1. CoNi2Si6 in Immm: DFT (PBEsol) average volume per atom 12.7 Å³ per atom
2. ordered Ge0.75Si0.25 in P-3m1, -0.8% strain applied along the [0001] axis: Tersoff (force field) E_strain 0.704 meV per atom, tension-positive uniaxial stress -1.286 GPa
3. Hf2Au in I4/mmm, biaxially strained by +4.5% in the (001) plane: DFT (PBE) (remark: without LO-TO splitting) highest phonon wavenumber at q = 0 (without LO–TO splitting) 156 cm⁻¹
4. CuAu-I-type GaAs0.5Sb0.5: DFT (PBE) B0 51 GPa
5. ZrMoC2 in P4/mmm, biaxially strained by -0.75% in the (001) plane: DFT (PBEsol) (remark: doubtful) E_strain 3.211 meV per atom
6. InGaSb2 in P3m1: DFT (PBEsol) (remark: without LO-TO splitting) highest phonon wavenumber at q = 0 (without LO–TO splitting) 207 cm⁻¹
7. Hf3SiO8 in R-3: DFT (PBEsol) average volume per atom 10.2 Å³ per atom
8. HfMo3N4 in C2/m, +1.2% strain applied along the [100] axis: DFT (PBE) first-shell Mo bond distance (max.) 2.246 Å, average transverse strain -0.321 %